HSE06 predicts that a B_Te center in ordered Mg0.75Cd0.25Te in P-43m, #215 (ordered alloy) (remark: spin-orbit coupling matters here, and is left out; a charge may not be stable; the host's gap may be too narrow) has a transition level above valence band (+4/+3) of 0.07 eV and a transition level below conduction band (+4/+3) of 2.69 eV. optB86b-vdW on r2SCAN geometries gives niobium impurity atoms dissolved in Al3Ru2 in I4/mmm, #139 (chemical potentials bounded by the elemental phases or spontaneous vacancy formation, competing compounds not considered) (remark: the same calculation in r2SCAN missed its lab check; this route is in doubt) an equilibrium activation energy of diffusion by Ru vacancies, from its most stable site (Ru-rich) of 7.90 eV, an equilibrium activation energy of diffusion by Al vacancies, from its most stable site (Ru-rich) of 2.95 eV, an equilibrium activation energy of diffusion by Ru vacancies, from its most stable site (Al-rich) of 3.54 eV and an equilibrium activation energy of diffusion by Al vacancies, from its most stable site (Al-rich) of 4.16 eV. r2SCAN+rVV10 predicts that rock-salt AlN doped with 4.17 at.% Sb (cation basis) (stress-free, Al46Sb2N48 SQS supercell, one configuration) (remark: not checked against measurements) has a lattice constant a of 4.092 Å. HSE06 predicts that a P_O center in wurtzite zinc oxide in P6_3mc, #186 (total spin moment of 0 μB in the +7 charge state and 1 μB in the +6 charge state) (remark: it has rearranged away from the named sites; the same atoms are lower as another defect; an unsure charge correction; from an extrapolated curve; such values missed their lab check) has a relaxation energy (charge +6, from the geometry of charge +7) of 1.20 eV. HSE06 gives a Mo_i center in 4H-silicon carbide (4H polytype, charge +2, spin 1, about Cs symmetry, nucleus: Mo with 6 C at 2.13 to 2.30 Å and 6 Si at 2.20 to 2.57 Å, part of the defect and with the most spin) (remark: not checked against measurements; the ground state is unsure) a quadrupole coupling eQVzz/h of ⁹⁵Mo of -3.48 MHz and a field-gradient asymmetry η of 0.60. rev-vdW-DF2 gives the band of the Si-F stretch of F bonded to Si (the higher in wavenumber of 2 such; one mode per cell) on amorphous Si3N4 with 4.3 F and 4.3 NH per nm² (cell area 1.2 nm²) (remark: one small patch, and a learned potential made the glass) a mean length of the stretching bonds of 1.601 Å. r2SCAN+rVV10 predicts that Pt(MeCp)Me3 adsorbed on bare Ru(0001) (coverage 0.99 per nm², intact) (remark: partly dissociated, with a bond stretched by over 18%; at best metastable, as a reacted form is lower in r2SCAN+rVV10) has a net Bader charge on the adsorbate of -1.00 e and a work function change on adsorption of -1.16 eV. harmonic transition-state theory on r2SCAN+rVV10//rev-vdW-DF2 predicts that the reaction cod* + O* → cyclo[CH2CH2CHCHCH2CHCHCH]* + OH* on Ir(100) (cod: 1,5-cyclooctadiene) (remark: the same calculation in rev-vdW-DF2 missed its lab check on barriers) has a log10 of the forward rate constant in s⁻¹ (200 °C, per site at unit coverages) of 3.3, a log10 of the forward rate constant in s⁻¹ (300 °C, per site at unit coverages) of 4.9, a log10 of the forward rate constant in s⁻¹ (400 °C, per site at unit coverages) of 6.1 and a log10 of the backward rate constant in s⁻¹ (300 °C, per site at unit coverages) of -2.2. HSE06 gives the C_O-Va_O complex in β-gallium(III) oxide in C2/m, #12 (4-fold Ga-coordinated O site (mean distance 2.01 Å) and 3-fold Ga-coordinated O site (mean distance 1.87 Å), total magnetic moment 1 μB for q = +3 and 0 μB for q = +2) (remark: one charge is never the lowest (negative U); the pair isn't bound at some charges; such barriers missed their lab check, and real ones can be far lower) a classical capture barrier from the configuration-coordinate curves (electron capture at charge +3) of 0.65 eV and a Marcus capture barrier (electron capture at charge +3) of 0.68 eV. RPBE + transition-state theory with a kT/h prefactor predicts that a Si dangling bond (backed by three Si) near the interface of HfSiO4 on Si(001) (0.6 Å into the Si from interface 1, the upper (001) face of Si against HfSiO4, total charge 0, reaction: Si-H → bare Si + H on a nearby anion) (remark: one path at one site in one model; the same calculation in HSE06 missed its lab check) has a log10 of the zero-point-corrected forward rate per second (at 125 °C) of -8.1 and a log10 of the zero-point-corrected forward rate per second (at 400 °C) of 0.7. PBEsol gives the band of the antisymmetric C-H stretch of CH3 bonded to Al and Mo (one mode per cell) at the reacting site after the step AlMe3 → AlMe2* + Me* on bare Mo(110) (1.1 nm² cell) (remark: the product may have lower forms) a mean length of the stretching bonds of 1.105 Å. r2SCAN+rVV10 predicts that polar orthorhombic (Pca21) Hf0.5Zr0.5O2 with Sc on 9.38% of the cation sites and P on 9.38% of the cation sites (stress-free, one quasi-random Hf13Zr13Sc3P3O64 cell) (remark: not checked against measurements) has a lattice constant a of 5.289 Å, a lattice constant b of 5.010 Å and a lattice constant c of 5.055 Å. B3LYP-D4/C-PCM predicts that the fourth transition state in the aqueous cleavage of the Si-O bond of Si(OSiH3)3-OH (a cluster model of SiO2) by water (helped by ethylenediamine) (3 further explicit waters, etchant at 1 mol/L, associative path; at this point: Si-O breaks and H transfer) has a Si-O distance (bond to the leaving group) of 2.279 Å and a magnitude of the imaginary frequency of 112 cm-1. r2SCAN + T-matrix predicts that a B_i center in ZB gallium arsenide (q = -1) (remark: not checked against measurements; the defect's scattering is probably a little low; a charged defect's resonance can depend on the cell's size) has a lowest resonant phonon-scattering frequency (sharp or broad, from the scattering phase shifts) of 1.7 THz. HSE06 predicts that the Ti_Zr-Va_O complex in monoclinic zirconium dioxide in P2_1/c, #14 (lowest-energy structure taken separately for each charge) (remark: not checked against measurements) has a relaxation volume (charge +2, Fermi level at the valence band top) of -4.6 Å³, a relaxation volume (charge +2, Fermi level at the conduction band bottom) of -5.8 Å³, a slope of the formation energy with tensile biaxial strain in the (001) plane (charge +2, Fermi level at the valence band top) of 135 meV/% and a slope of the formation energy with tensile strain under uniaxial stress along [100] (charge +2, Fermi level at the valence band top) of 65 meV/%. PBEsol predicts that the band of the Si-O stretch of OH bonded to Si (mixed with the motion of the slab's own bonds; the lower in wavenumber of 2 such; 4 modes per cell) at the reacting site before the step O-H* + O-Ru(C5H5)* → (O)2Ru* + CpH (earlier: RuCp2 binds at O-H and loses Cp as CpH) on amorphous SiO2 surface with 4.1 OH groups per nm² (cell area 1.5 nm²) (remark: one small patch, and a learned potential made the glass) has a mean length of the stretching bonds of 1.633 Å. ωB97X-D3(BJ) predicts that the reactant complex of the gas-phase protolysis CuI + HN(CH3)2 → Cu(N(CH3)2) + HI (S = 0) has a Cu-I distance (bond that the reaction breaks) of 2.38 Å, a Cu-I Mayer bond order (bond that the reaction breaks) of 1.04, a H-N distance (bond that the reaction breaks) of 1.02 Å, a H-N Mayer bond order (bond that the reaction breaks) of 0.95, a Cu-N distance (bond that the reaction forms) of 1.98 Å and a Cu-N Mayer bond order (bond that the reaction forms) of 0.48. HSE06-D3(BJ)//r2SCAN+rVV10 predicts that the etch step (*P)2(*PCl)GaCl → the surface without it + GaCl(g) (GaCl leaving; once the site has reacted with 1 Cl2) on clean (110) surface of GaP (1.25 nm² surface cell) (remark: not checked against measurements; it's only for a move to another site; the saddle may be that of another motion) has an activation barrier of 3.29 eV, a reverse barrier (from the adsorbed products) of 1.30 eV and an overall barrier (largest rise from any state to a later one, desorption included) of 3.36 eV. PBEsol on r2SCAN geometries predicts that an extra La atom in porous organosilicate glass (SiCOH) with two methyl groups to three Si (mean over cells' lowest sites) (remark: not checked against measurements; the glass is a bond-switching model) has a transition level above valence band (+2/+1) of 1.01 eV and a transition level above valence band (+1/0) of 4.63 eV. r2SCAN+rVV10 on rev-vdW-DF2 geometries gives an ordered monolayer of the thiol C12H26S (R-SH → RS* + ½ H2, R = dodecyl) on clean Ti(0001) (2-molecule cell, 5.39 molecules/nm²) (remark: not checked against measurements; r2SCAN+rVV10's magnetism here may be an artefact) a work function of the uncoated surface of 4.62 eV. r2SCAN+rVV10 on r2SCAN geometries predicts that a single interstitial Sn atom in a-Zr2Al2O7 (q = +4, midgap Fermi level, mean over the most stable site in each supercell) (remark: not checked against measurements; a learned potential made the glass) has a solution energy (against bulk Sn) of 1.14 eV and a solution energy (against a free Sn atom) of -2.24 eV. detailed balance with unit sticking on r2SCAN+rVV10//rev-vdW-DF2 predicts that CH2CO on (010)-oriented NiSi with a mixed Ni/Si terminating layer (crystal axes chosen so that b < a < c) (remark: the same calculation in rev-vdW-DF2 missed its lab check on binding energies) has a log10 of the desorption rate constant in s⁻¹ (200 °C) of -12.2, a log10 of the desorption rate constant in s⁻¹ (300 °C) of -6.9 and a log10 of the desorption rate constant in s⁻¹ (400 °C) of -3.2. HSE06 on r2SCAN geometries predicts that an O atom (bonded to 1 Ga and 2 Zn at 1.82 to 1.99 Å) (the lower in coupling of 2 such) in amorphous In-Ga-Zn oxide (In:Ga:Zn = 1:3:2) (defect-free, quenched sample 6) (remark: such values missed their lab check; a learned potential made the glass) has a quadrupole coupling C_Q of ¹⁷O of 4.32 MHz. ωB97M-V//ωB97X-D3(BJ) predicts that the gas-phase abstraction Rh(EtCp)(CO)2 + H → Rh(cyclo[C(CHCH3)CHCHCHCH])(CO)2 + H2 (remark: this method missed its lab check on activation energies) has an activation enthalpy at 298 K (from separated reactants, doublet path) of 22.4 kJ/mol.